Relaxed structures from a DFT study of P on N's site at the threading mixed (a+c) dislocation in AlN (P63mc)

They can include metastable forms and reference structures, such as a clean host or a free molecule. Learned potentials proposed many of the starting structures, and made any amorphous part.

The defect in the dipole's cell (Al336N335P, charge -1, net moment 1 μB), relaxed in r2SCAN:
672
Lattice="18.421 -18.8895 1.8583 18.7425 18.8895 -2.6399 0 0 9.9566" pbc="T T T"
N 16.732 11.744 -1.452
N 22.91 11.653 -1.529
Al 27.492 7.228 -1.395
N 19.852 11.696 -1.403
Al 25.944 9.849 -1.257
Al 13.512 9.918 -1.175
N 18.56 14.417 -1.182
N 21.606 14.374 -1.249
N 15.474 14.502 -1.217
Al 24.437 7.205 -1.074
Al 26.069 4.574 -1.043
Al 15.115 7.203 -1.007
Al 22.882 9.87 -0.987
Al 24.474 12.517 -1.002
Al 18.259 7.22 -0.884
Al 21.368 7.204 -0.907
Al 16.661 9.926 -0.935
Al 19.793 9.897 -0.878
Al 15.172 12.668 -0.898
N 20.432 17.104 -0.935
N 17.363 17.175 -0.902
Al 27.879 2.016 -0.782
Al 16.831 4.52 -0.803
Al 19.953 4.524 -0.774
Al 23.032 4.523 -0.846
Al 18.322 12.604 -0.759
Al 21.423 12.57 -0.798
Al 31.387 1.279 -0.668
Al 24.825 1.856 -0.691
Al 34.536 1.059 -0.593
Al 18.67 1.825 -0.588
Al 21.752 1.825 -0.616
Al 17.056 15.348 -0.522
Al 20.126 15.29 -0.529
Al 26.62 -0.784 -0.438
N 31.878 4.69 -0.268
Al 18.944 18.02 -0.229
Al 9.448 0.453 -0.068
Al 33.418 3.725 -0.065
Al 28.476 -3.391 -0.027
N 7.098 4.406 -0.016
Al 6.566 0.778 0.067
Al 3.514 0.87 0.084
Al 13.178 -3.683 0.24
N 8.828 7.077 0.283
Al 5.435 3.534 0.395
N 28.995 4.626 0.354
N 10.391 9.873 0.404
Al 30.358 -6.266 0.525
N 10.377 4.26 0.473
N 27.445 7.241 0.485
N 8.733 -4.674 0.648
Al 8.624 3.429 0.602
N 11.964 7.102 0.636
N 25.904 9.876 0.628
Al 11.77 -6.378 0.72
Al 7.19 6.197 0.692
N 13.527 9.916 0.744
N 7.183 -7.283 0.806
Al 30.571 3.846 0.768
N 26.055 4.554 0.839
N 24.417 7.208 0.813
Al 29.024 6.385 0.908
N 15.13 7.188 0.907
N 22.857 9.887 0.905
N 24.424 12.558 0.886
Al 10.259 -9.028 0.991
Al 10.284 -3.879 1.015
N 32.738 -1.478 1.011
N 13.676 4.408 0.956
N 23.04 4.51 1.046
Al 10.362 6.116 1.029
N 18.269 7.214 1.021
N 21.366 7.203 0.989
N 16.668 9.931 0.977
N 19.785 9.907 1.022
N 15.167 12.674 1.011
N 27.92 1.945 1.104
N 16.851 4.498 1.105
N 19.968 4.511 1.126
Al 27.477 8.997 1.055
N 18.299 12.625 1.145
N 21.387 12.598 1.098
Al 8.753 -6.422 1.218
N 5.848 -4.582 1.186
Al 32.415 -3.319 1.16
N 31.397 1.428 1.23
N 24.849 1.827 1.208
Al 11.935 8.963 1.169
N 29.566 -0.558 1.318
N 34.527 1.085 1.309
N 12.5 1.611 1.326
N 15.6 1.766 1.308
N 18.69 1.806 1.314
N 21.773 1.807 1.284
Al 25.986 6.34 1.316
Al 13.545 11.754 1.332
Al 27.63 3.737 1.397
Al 13.557 6.258 1.408
Al 24.413 8.981 1.383
N 20.055 15.329 1.367
N 16.955 15.376 1.373
N 7.811 -1.974 1.51
N 20.5 -0.902 1.513
N 23.574 -0.895 1.484
N 26.637 -0.831 1.459
Al 12.157 3.441 1.534
Al 22.928 6.307 1.547
Al 15.08 9.02 1.459
N 4.754 -1.837 1.627
N 11.32 -1.335 1.635
N 14.345 -0.993 1.633
N 17.424 -0.914 1.56
Al 24.612 3.634 1.635
Al 16.714 6.319 1.595
Al 19.837 6.317 1.636
Al 18.222 9.021 1.592
Al 21.335 8.992 1.565
Al 16.696 11.739 1.628
Al 22.92 11.65 1.56
N 22.33 -14.389 1.718
N 19.221 -14.327 1.743
Al 7.404 -3.754 1.746
N 19.22 -3.609 1.739
N 22.3 -3.614 1.7
N 25.401 -3.592 1.727
Al 34.335 -0.747 1.681
Al 15.318 3.587 1.711
Al 21.543 3.616 1.745
Al 19.837 11.691 1.676
N 18.884 18.061 1.669
Al 31.331 -0.506 1.767
N 9.42 0.484 1.794
Al 18.445 3.619 1.77
N 33.391 3.802 1.805
Al 21.568 14.357 1.834
Al 15.283 14.484 1.764
N 16.161 -14.257 1.909
N 20.932 -11.686 1.873
N 24.075 -11.745 1.921
N 22.537 -9.025 1.917
N 20.921 -6.317 1.857
N 24.037 -6.327 1.874
N 16.163 -3.631 1.861
N 28.537 -3.473 1.896
Al 23.355 0.921 1.916
Al 26.451 0.995 1.853
Al 29.543 1.327 1.888
Al 18.475 14.403 1.875
Al 18.864 -17.963 1.979
N 17.837 -11.64 1.983
N 19.423 -8.991 1.955
N 25.678 -9.045 2.023
N 17.833 -6.306 1.957
N 27.184 -6.288 2.016
Al 4.426 -3.646 2.007
N 6.573 0.816 1.956
Al 14.124 0.837 2.007
N 3.53 0.898 1.983
Al 17.188 0.903 1.983
Al 20.268 0.911 1.96
N 16.34 -8.977 2.138
N 13.151 -3.759 2.106
Al 25.164 -1.765 2.143
Al 28.265 -1.639 2.136
Al 33.036 2.02 2.053
Al 20.386 17.079 2.139
Al 20.74 -15.293 2.229
N 14.775 -6.341 2.189
Al 19 -1.799 2.195
Al 22.076 -1.797 2.155
Al 11.178 0.522 2.179
Al 17.304 17.133 2.175
Al 17.678 -15.235 2.321
N 14.77 -11.602 2.265
Al 15.938 -1.822 2.279
Al 9.492 -1.484 2.341
Al 6.362 -1.019 2.295
N 5.456 3.568 2.302
Al 22.471 -12.62 2.425
N 30.397 -6.22 2.437
Al 17.726 -4.505 2.446
Al 20.785 -4.507 2.356
Al 23.882 -4.502 2.353
Al 27.026 -4.434 2.443
Al 12.898 -1.97 2.399
Al 3.271 -0.923 2.364
Al 19.376 -12.576 2.461
Al 20.976 -9.904 2.506
Al 24.093 -9.939 2.536
N 13.267 -8.974 2.461
Al 19.393 -7.2 2.517
Al 22.487 -7.217 2.47
Al 25.619 -7.21 2.55
N 8.641 3.435 2.494
N 30.428 3.729 2.54
Al 17.897 -9.878 2.624
N 11.718 -6.346 2.598
N 7.212 6.209 2.6
Al 16.319 -12.529 2.66
N 11.726 -11.6 2.687
Al 27.231 -9.97 2.716
Al 16.34 -7.203 2.696
Al 14.715 -4.553 2.656
Al 8.2 1.594 2.656
Al 5.122 1.74 2.67
Al 2.043 1.804 2.684
Al 28.756 -7.167 2.793
N 10.154 -3.663 2.785
Al 31.966 4.62 2.845
N 28.96 6.358 2.789
N 8.818 8.89 2.773
Al 14.84 -9.854 2.893
N 10.207 -9 2.871
N 27.428 8.975 2.938
Al 13.297 -7.213 3.021
Al 30.417 -4.365 3.022
N 32.171 -3.439 3.047
Al 7.097 4.367 3.048
N 10.415 6.114 2.952
Al 13.298 -12.481 3.065
N 8.696 -6.366 3.096
Al 11.709 -4.56 3.115
N 11.966 8.948 3.088
N 25.931 6.31 3.203
N 13.554 11.775 3.234
Al 11.789 -9.86 3.282
N 27.528 3.671 3.263
N 13.586 6.241 3.318
Al 8.793 7.064 3.346
N 24.376 8.965 3.271
N 12.141 3.448 3.427
N 22.888 6.284 3.441
N 15.098 9.022 3.37
N 22.906 11.655 3.449
Al 10.267 -7.255 3.464
N 24.546 3.596 3.526
Al 29.102 4.61 3.475
N 16.711 6.305 3.501
N 19.813 6.301 3.536
N 18.22 9.023 3.496
N 21.318 8.985 3.461
Al 10.339 9.852 3.481
N 16.708 11.769 3.539
N 7.299 -3.667 3.611
N 34.253 -0.752 3.561
N 31.296 -0.535 3.635
N 15.298 3.564 3.618
N 21.495 3.586 3.644
Al 10.415 4.29 3.557
Al 27.491 7.227 3.584
N 19.844 11.702 3.576
N 18.412 3.594 3.673
Al 11.946 7.122 3.698
Al 25.943 9.849 3.722
N 21.593 14.377 3.726
N 15.369 14.569 3.691
Al 8.849 -4.631 3.767
N 23.303 0.885 3.817
N 26.401 0.956 3.753
N 29.504 1.287 3.776
Al 13.498 9.95 3.816
N 18.523 14.431 3.774
N 18.875 -17.935 3.882
Al 7.228 -7.266 3.904
N 4.35 -3.598 3.898
N 14.098 0.801 3.902
N 17.152 0.868 3.882
N 20.223 0.878 3.861
N 33.02 2.049 3.929
Al 26.069 4.575 3.935
Al 24.437 7.206 3.905
N 25.117 -1.799 4.045
N 28.209 -1.681 4.033
Al 32.636 -1.659 4.037
Al 13.652 4.457 4.018
Al 15.11 7.212 3.974
Al 16.651 9.942 4.045
Al 22.88 9.871 3.99
Al 24.473 12.518 3.976
N 20.419 17.108 4.039
N 20.754 -15.267 4.132
N 18.956 -1.833 4.093
N 22.03 -1.83 4.056
N 11.158 0.551 4.053
Al 23.031 4.522 4.132
Al 18.256 7.225 4.095
Al 21.367 7.205 4.071
Al 19.79 9.901 4.099
Al 15.14 12.72 4.081
N 17.338 17.186 4.08
N 17.679 -15.207 4.215
N 15.895 -1.862 4.175
N 9.434 -1.379 4.241
N 6.302 -0.963 4.197
Al 27.878 2.017 4.194
Al 16.83 4.523 4.175
Al 19.952 4.525 4.204
Al 18.316 12.616 4.219
Al 21.42 12.572 4.18
N 22.479 -12.6 4.326
Al 5.852 -4.602 4.285
N 17.678 -4.535 4.339
N 20.743 -4.532 4.254
N 23.835 -4.531 4.257
N 26.93 -4.487 4.341
N 12.878 -2.026 4.277
N 3.211 -0.875 4.262
Al 31.382 1.247 4.298
Al 24.826 1.854 4.286
N 19.372 -12.557 4.357
N 20.964 -9.899 4.405
N 24.093 -9.94 4.442
N 19.362 -7.211 4.412
N 22.465 -7.229 4.372
Al 29.568 -0.524 4.437
Al 34.488 0.99 4.368
Al 12.502 1.681 4.396
Al 15.584 1.799 4.383
Al 18.669 1.826 4.391
Al 21.752 1.825 4.362
Al 20.115 15.292 4.442
N 16.302 -12.505 4.545
N 17.872 -9.871 4.516
N 25.603 -7.236 4.461
N 14.65 -4.59 4.539
Al 26.615 -0.797 4.538
N 8.149 1.659 4.547
Al 17.039 15.361 4.47
Al 17.392 -17.016 4.611
N 16.294 -7.216 4.584
Al 7.752 -2.047 4.61
Al 17.409 -0.889 4.638
Al 20.481 -0.884 4.592
Al 23.553 -0.874 4.562
N 1.998 1.847 4.582
N 5.081 1.788 4.569
N 28.724 -7.254 4.685
Al 4.714 -1.868 4.705
Al 11.291 -1.213 4.731
Al 14.332 -0.949 4.71
N 31.88 4.674 4.709
Al 19.253 -14.366 4.827
Al 22.347 -14.42 4.793
N 14.8 -9.858 4.778
N 29.976 -4.511 4.813
Al 19.205 -3.593 4.82
Al 22.274 -3.598 4.777
Al 25.353 -3.57 4.804
Al 18.937 18.025 4.754
N 13.255 -12.489 4.941
N 13.238 -7.24 4.904
Al 20.912 -6.306 4.935
Al 24.013 -6.314 4.946
Al 16.162 -3.606 4.947
Al 28.426 -3.479 4.874
Al 9.446 0.453 4.911
Al 33.418 3.701 4.908
Al 16.216 -14.303 5.001
Al 24.067 -11.757 4.99
Al 20.944 -11.7 4.953
Al 19.434 -8.99 5.038
Al 22.53 -9.023 4.992
Al 17.838 -6.295 5.041
N 11.624 -4.64 4.981
Al 6.561 0.778 5.045
N 7.096 4.405 4.963
Al 17.87 -11.657 5.071
Al 25.654 -9.045 5.089
Al 27.137 -6.271 5.08
Al 3.505 0.869 5.062
N 11.742 -9.881 5.163
Al 16.367 -8.977 5.227
Al 13.178 -3.683 5.219
N 10.209 -7.286 5.343
Al 14.796 -6.323 5.284
Al 30.262 -6.298 5.336
N 29.009 4.613 5.336
N 8.826 7.077 5.263
Al 14.826 -11.626 5.361
Al 5.432 3.533 5.374
N 10.375 9.872 5.395
N 10.377 4.262 5.452
N 27.449 7.236 5.463
Al 13.311 -8.989 5.557
N 8.731 -4.674 5.626
Al 8.623 3.43 5.58
N 11.965 7.111 5.614
N 25.907 9.872 5.606
Al 11.77 -6.379 5.699
Al 7.188 6.196 5.671
N 13.516 9.971 5.73
Al 11.788 -11.63 5.787
N 7.181 -7.283 5.785
Al 30.582 3.808 5.751
N 26.057 4.554 5.816
N 24.419 7.206 5.791
N 32.687 -1.465 5.92
N 13.676 4.413 5.934
Al 29.03 6.376 5.884
N 15.124 7.202 5.885
N 22.86 9.884 5.882
N 24.429 12.555 5.863
Al 10.259 -9.028 5.969
Al 10.283 -3.88 5.992
N 23.039 4.51 6.024
Al 10.363 6.12 6.006
N 18.267 7.216 5.998
N 21.367 7.201 5.967
Al 27.48 8.993 6.032
N 16.667 9.939 5.951
N 19.788 9.902 5.998
N 15.172 12.737 5.999
N 27.919 1.945 6.081
N 16.849 4.502 6.082
N 19.967 4.512 6.104
Al 11.936 8.978 6.144
N 18.318 12.623 6.122
N 21.396 12.594 6.077
Al 8.752 -6.422 6.196
N 5.843 -4.581 6.164
N 31.38 1.454 6.193
N 24.845 1.831 6.184
N 29.559 -0.548 6.317
N 34.506 1.085 6.267
N 12.5 1.613 6.304
N 15.599 1.767 6.286
N 18.689 1.807 6.292
N 21.77 1.808 6.261
Al 25.988 6.339 6.295
Al 13.489 11.86 6.31
N 20.118 15.33 6.339
N 26.614 -0.818 6.428
Al 27.631 3.737 6.373
Al 13.556 6.264 6.386
Al 15.071 9.043 6.431
Al 24.416 8.979 6.361
N 17.142 15.382 6.364
N 17.34 -16.986 6.504
Al 32.536 -3.234 6.492
N 7.808 -1.973 6.488
N 17.423 -0.913 6.538
N 20.497 -0.901 6.491
N 23.566 -0.892 6.461
Al 12.158 3.443 6.512
Al 22.929 6.306 6.525
Al 21.337 8.988 6.543
Al 22.926 11.645 6.538
N 4.749 -1.836 6.604
N 11.32 -1.334 6.613
N 14.345 -0.993 6.612
Al 24.611 3.636 6.613
Al 16.71 6.324 6.572
Al 19.836 6.318 6.613
Al 18.22 9.023 6.569
Al 16.697 11.745 6.594
N 18.93 18.075 6.648
N 22.326 -14.391 6.697
N 19.213 -14.336 6.721
Al 7.402 -3.754 6.723
N 19.217 -3.61 6.718
N 22.292 -3.613 6.679
N 25.377 -3.586 6.711
Al 34.306 -0.747 6.667
Al 15.317 3.589 6.689
Al 18.444 3.621 6.747
Al 21.542 3.617 6.723
Al 19.847 11.681 6.653
N 20.918 -6.317 6.836
N 16.162 -3.631 6.839
N 28.419 -3.435 6.765
Al 31.326 -0.506 6.759
N 9.419 0.485 6.773
Al 26.445 1.004 6.83
N 33.39 3.802 6.781
Al 21.606 14.352 6.813
Al 15.509 14.526 6.843
N 16.157 -14.268 6.884
N 20.929 -11.689 6.852
N 24.073 -11.746 6.899
N 19.422 -8.993 6.934
N 22.535 -9.026 6.896
N 17.832 -6.307 6.935
N 24.03 -6.326 6.853
N 6.571 0.817 6.934
Al 20.266 0.912 6.939
Al 23.352 0.923 6.894
Al 29.542 1.341 6.879
Al 18.578 14.39 6.871
Al 18.847 -17.973 6.958
N 17.834 -11.644 6.962
N 25.675 -9.045 7.001
N 27.165 -6.274 6.996
Al 4.422 -3.645 6.983
Al 14.124 0.838 6.985
N 3.526 0.9 6.96
Al 17.187 0.903 6.961
Al 33.032 2.022 7.038
N 16.339 -8.979 7.116
Al 30.1 -4.306 7.085
N 13.152 -3.759 7.084
Al 22.071 -1.796 7.134
Al 25.152 -1.757 7.124
Al 28.227 -1.613 7.091
Al 20.415 17.079 7.118
Al 17.358 17.153 7.145
Al 20.735 -15.297 7.208
N 14.77 -11.608 7.244
N 14.775 -6.342 7.168
N 30.303 -6.23 7.235
Al 18.998 -1.798 7.174
Al 11.178 0.523 7.156
Al 17.667 -15.254 7.295
Al 20.781 -4.508 7.335
Al 23.869 -4.502 7.333
Al 15.937 -1.822 7.257
Al 9.492 -1.483 7.318
Al 6.36 -1.018 7.273
Al 3.266 -0.922 7.341
N 5.456 3.569 7.28
Al 19.372 -12.581 7.439
Al 22.469 -12.622 7.403
N 13.267 -8.977 7.44
Al 22.484 -7.218 7.449
Al 17.724 -4.506 7.425
Al 26.982 -4.424 7.427
Al 12.897 -1.97 7.377
Al 20.974 -9.906 7.485
Al 24.091 -9.939 7.514
Al 19.392 -7.202 7.495
Al 25.614 -7.209 7.528
N 8.64 3.436 7.472
N 30.429 3.727 7.529
Al 16.318 -12.537 7.638
Al 17.896 -9.881 7.603
N 11.719 -6.347 7.576
Al 14.715 -4.553 7.634
Al 8.199 1.594 7.634
Al 5.12 1.741 7.648
N 7.214 6.214 7.579
N 11.73 -11.605 7.665
Al 27.225 -9.971 7.701
Al 16.339 -7.204 7.674
Al 2.04 1.806 7.662
N 10.21 -9.003 7.849
Al 28.759 -7.155 7.76
N 10.158 -3.664 7.761
Al 31.966 4.623 7.823
N 28.96 6.359 7.765
Al 14.84 -9.859 7.871
N 10.415 6.115 7.929
N 27.429 8.974 7.916
Al 13.298 -12.494 8.041
Al 13.297 -7.215 7.999
Al 7.098 4.369 8.026
N 8.699 -6.368 8.074
Al 11.711 -4.56 8.092
N 11.974 8.941 8.061
N 32.846 -3.06 8.219
N 27.527 3.67 8.239
N 25.932 6.31 8.181
N 24.378 8.964 8.25
N 13.577 11.74 8.242
Al 11.791 -9.865 8.26
N 13.587 6.239 8.297
Al 8.798 7.071 8.324
N 15.112 9.007 8.341
Al 10.27 -7.258 8.442
N 12.141 3.448 8.404
Al 29.097 4.613 8.45
N 22.889 6.283 8.42
N 21.321 8.983 8.439
N 24.546 3.598 8.504
Al 10.413 4.29 8.534
N 16.715 6.3 8.478
N 19.816 6.298 8.514
N 18.228 9.015 8.473
Al 10.362 9.872 8.451
N 7.308 -3.668 8.587
N 34.372 -0.621 8.553
N 31.356 -0.487 8.626
N 15.298 3.563 8.596
N 21.496 3.585 8.622
Al 8.855 -4.633 8.744
N 26.398 0.965 8.731
N 18.413 3.592 8.651
Al 11.946 7.118 8.674
N 20.224 0.878 8.839
N 23.304 0.886 8.795
N 29.51 1.293 8.762
N 18.868 -17.932 8.859
Al 7.232 -7.269 8.882
N 4.374 -3.599 8.873
N 14.098 0.801 8.88
N 17.153 0.868 8.86
N 33.033 2.079 8.923
N 22.034 -1.83 9.035
N 25.123 -1.793 9.027
N 28.195 -1.649 8.986
N 11.16 0.551 9.031
Al 13.652 4.455 8.996
N 20.753 -15.266 9.109
N 18.957 -1.833 9.072
Al 32.797 -1.486 9.075
N 17.675 -15.208 9.187
N 20.75 -4.532 9.233
N 23.856 -4.527 9.237
N 15.896 -1.862 9.153
N 9.438 -1.379 9.218
N 6.312 -0.962 9.174
N 3.232 -0.872 9.239
N 19.372 -12.557 9.334
N 22.481 -12.598 9.305
Al 5.867 -4.605 9.262
N 17.681 -4.535 9.318
N 27.004 -4.453 9.339
N 12.879 -2.026 9.255
N 20.967 -9.898 9.383
N 24.099 -9.934 9.421
N 19.365 -7.21 9.39
N 22.474 -7.226 9.351
N 25.629 -7.222 9.441
Al 29.597 -0.537 9.395
Al 12.502 1.681 9.374
Al 15.585 1.798 9.361
N 16.303 -12.505 9.523
N 17.874 -9.871 9.494
N 14.651 -4.589 9.518
Al 23.557 -0.873 9.543
N 8.153 1.66 9.525
N 5.087 1.79 9.547
Al 17.38 -17.018 9.583
N 27.25 -9.984 9.615
N 16.295 -7.216 9.562
P 30.615 -4.131 9.601
Al 7.758 -2.048 9.588
Al 17.41 -0.889 9.616
Al 20.483 -0.884 9.57
N 2.012 1.853 9.56
N 28.804 -7.194 9.69
Al 4.728 -1.869 9.683
Al 11.292 -1.213 9.709
Al 14.333 -0.95 9.688
Al 19.25 -14.367 9.804
Al 22.347 -14.419 9.771
N 14.801 -9.858 9.756
Al 19.209 -3.593 9.798
Al 22.285 -3.597 9.756
Al 25.38 -3.563 9.785
N 13.256 -12.489 9.918
Al 20.944 -11.7 9.93
N 13.239 -7.24 9.882
Al 20.916 -6.305 9.914
Al 24.026 -6.311 9.926
Al 16.163 -3.606 9.925
Al 16.216 -14.303 9.979
Al 24.069 -11.754 9.969
Al 17.871 -11.657 10.048
Al 19.435 -8.99 10.016
Al 22.533 -9.021 9.971
Al 17.84 -6.294 10.019
N 11.624 -4.639 9.959
N 11.742 -9.881 10.141
Al 25.661 -9.037 10.07
Al 27.174 -6.256 10.065
Al 16.368 -8.977 10.205
Al 14.826 -11.625 10.337
N 10.21 -7.286 10.321
Al 14.797 -6.323 10.263
Al 13.311 -8.989 10.534
Al 11.788 -11.63 10.765
N 17.373 -16.949 11.481
